Formula & System & Theory & Remark & Result \\
\hline
clean (111) surface of palladium & Cl atom (bonded to Hf) of intact adsorbed HfCl4, adsorbed at an areal density of 0.95/nm² & r²SCAN ΔSCF on r²SCAN+rVV10 geometries & its lab check passed, but had no case like this; a charge-transfer final state, so the main line may lie higher & Cl 2p3/2 BE (vs. EF, one-point calibration to experiment) 197.74 eV \\
clean (0001) surface of cobalt & Cl atom (in ClHSi; bonded to Si) of reacted SiH3Cl (split into ClH2Si (on Co) and H (on Co)), adsorbed at an areal density of 1.19/nm² & PBEsol ΔSCF on r²SCAN+rVV10 geometries & its lab check passed, but had no case like this; other products may be lower & Cl 2p3/2 BE (vs. EF, one-point calibration to experiment) 199.38 eV \\
fluorinated ZnO(10-10) (wurtzite) with F at 11.9 per nm² & Cl atom (in ClH2Si; bonded to Si) of reacted SiH2Cl2 (split into ClFH2Si (with F from the slab, with no bond to the surface) and Cl (on Zn)), adsorbed at an areal density of 0.75/nm² & r²SCAN ΔSCF on r²SCAN+rVV10 geometries & its lab check passed, but had no case like this; the surface is metastable, as it has a lower form; other products may be lower & binding energy Eb of the chlorine 2p3/2 level with respect to the vacuum level of the surface without adsorbates (calibrated to one measured line) 206.23 eV \\
TiN(111) with a full NH adlayer extending the nitrogen sublattice & Cl atom (bonded to Ti of the surface; accepting an H bond from N; one of 2 alike) of reacted Cl2 (split into 2 × Cl (on Ti)), adsorbed at an areal density of 1.08/nm² & RPBE ΔSCF on r²SCAN+rVV10 geometries & its lab check passed, but had no case like this; an idealized termination; other products may be lower & Cl 2p3/2 BE (vs. EF, one-point calibration to experiment) 198.00 eV \\
fluorinated anatase TiO2(101), with 5.2 terminal F and 5.2 bridging F per nm² & Cl atom (in Cl2MoO2; bonded to Mo; one of 2 alike) of reacted MoO2Cl2 (turned into Cl2FMoO2 (with F from the slab, on F and Ti)), coverage 0.86 per nm² & r²SCAN ΔSCF on r²SCAN+rVV10 geometries & its lab check passed, but had no case like this; other products may be lower & binding energy Eb of the chlorine 2p3/2 level with respect to the vacuum level of the surface without adsorbates (calibrated to one measured line) 205.46 eV \\
Ir(111) with a quarter monolayer of O adsorbed at fcc hollows in a (2×2) pattern & Cl atom (in Cl2Ga; bonded to Ga) of reacted GaCl3 (split into Cl2Ga (on Ir) and Cl (on Ir)), adsorbed at an areal density of 0.98/nm² & PBEsol ΔSCF on r²SCAN+rVV10 geometries & its lab check passed, but had no case like this; other products may be lower & Cl 2p3/2 BE (vs. EF, one-point calibration to experiment) 198.14 eV \\
clean NiSi(010) surface (indexed in Pnma with b as the shortest axis) & Cl atom (bonded to Si) of intact adsorbed SiCl2, adsorbed at an areal density of 0.89/nm² & PBEsol ΔSCF on r²SCAN+rVV10 geometries & its lab check passed, but had no case like this; the thin slab distorts; the surface is metastable, as it has a lower form; at best metastable, as a reacted form is lower & Cl 2p3/2 BE (vs. EF, one-point calibration to experiment) 199.13 eV \\
amorphous HfO2 with 6.7 OH per nm² & Cl atom (bonded to Si, and to Hf of the surface) of intact adsorbed Si2Cl6, coverage 0.84 per nm² & r²SCAN ΔSCF on r²SCAN+rVV10 geometries & its lab check passed, but had no case like this; one small patch, and a learned potential made the glass; at best metastable, as a reacted form is lower & binding energy Eb of the chlorine 2p3/2 level with respect to the vacuum level of the surface without adsorbates (calibrated to one measured line) 202.87 eV \\
clean (-111) face of ZrO2 in the monoclinic phase & Cl atom (in Cl3Si; bonded to Si, and to Zr of the surface; Cl-Si 2.26 Å, Cl-surface Zr 2.66 Å) of the adsorbed product of the step SiCl3* → SiCl2* + Cl* (earlier: Si2Cl6 dissociates at its bond to SiCl3; SiCl3 = trichlorosilyl), adsorbed at an areal density of 0.75/nm² & r²SCAN ΔSCF on r²SCAN+rVV10 geometries & its lab check passed, but had no case like this; the product may have lower forms & binding energy Eb of the chlorine 2p3/2 level with respect to the vacuum level of the surface without adsorbates (calibrated to one measured line) 204.12 eV \\
bare bixbyite In2O3(111) & Cl atom (bonded to 2 In of the surface) of reacted TiCl4 (split into Cl3Ti (on In and O) and Cl (on In)), coverage 0.56 per nm² & PBEsol ΔSCF on r²SCAN+rVV10 geometries & its lab check passed, but had no case like this; other products may be lower & binding energy Eb of the chlorine 2p3/2 level with respect to the vacuum level of the surface without adsorbates (calibrated to one measured line) 203.57 eV \\
GaAs(110) (clean surface) & Cl atom (in Cl5Si2; bonded to Si; one of 5 alike) of reacted Si2Cl6 (split into Cl5Si2 (on As) and Cl (on Ga)), adsorbed at an areal density of 0.74/nm² & r²SCAN ΔSCF on r²SCAN+rVV10 geometries & its lab check passed, but had no case like this; other products may be lower & binding energy Eb of the chlorine 2p3/2 level with respect to the vacuum level of the surface without adsorbates (calibrated to one measured line) 205.19 eV \\
bare InP(110) & Cl atom (in Cl3Ti; bonded to Ti; one of 3 alike) of the adsorbed product of the step TiCl4 → TiCl3* + Cl*, coverage 0.68 per nm² & r²SCAN ΔSCF on r²SCAN+rVV10 geometries & its lab check passed, but had no case like this; the product may have lower forms & binding energy Eb of the chlorine 2p3/2 level with respect to the vacuum level of the surface without adsorbates (calibrated to one measured line) 204.45 eV \\
bare Pt(111) & Cl atom (bonded to 3 Pt of the surface) of the adsorbed product of the step SiH2Cl2 → SiH2Cl* + Cl*, coverage 0.94 per nm² & RPBE ΔSCF on r²SCAN+rVV10 geometries & its lab check passed, but had no case like this; the program warned about the relaxation's electronic state; the product may have lower forms & Cl 2p3/2 BE (vs. EF, one-point calibration to experiment) 198.51 eV \\
Mo(110), with half a layer of O in threefold hollows (2×1) & Cl atom (bonded to Hf, and to 2 Mo of the surface) of intact adsorbed HfCp2Cl2, coverage 0.89 per nm² & RPBE ΔSCF on r²SCAN+rVV10 geometries & its lab check passed, but had no case like this & Cl 2p3/2 BE (vs. EF, one-point calibration to experiment) 198.97 eV \\
bare cubic TaN(100), distorted & Cl atom (bonded to Ta) of intact adsorbed TaCl5, coverage 0.65 per nm² & PBEsol ΔSCF on r²SCAN+rVV10 geometries & its lab check passed, but had no case like this; the thin slab distorts; the surface is metastable, as it has a lower form; the slab is probably too thin, so it may be 0.4 eV off; a charge-transfer final state, so the main line may lie higher & Cl 2p3/2 BE (vs. EF, one-point calibration to experiment) 197.82 eV \\
(100) surface of Si0.5Ge0.5 with each dimer capped by OH at silicon and H at germanium, the groups alternating sides along the row & Cl atom (in Cl5Si2; bonded to Si; one of 5 alike) of the adsorbed product of the step O-H* + Si2Cl6 → O-Si(SiCl3)Cl2* + HCl (SiCl3 = trichlorosilyl), adsorbed at an areal density of 0.82/nm² & r²SCAN ΔSCF on r²SCAN+rVV10 geometries & its lab check passed, but had no case like this; one random arrangement of the alloy; the product may have lower forms & binding energy Eb of the chlorine 2p3/2 level with respect to the vacuum level of the surface without adsorbates (calibrated to one measured line) 204.88 eV \\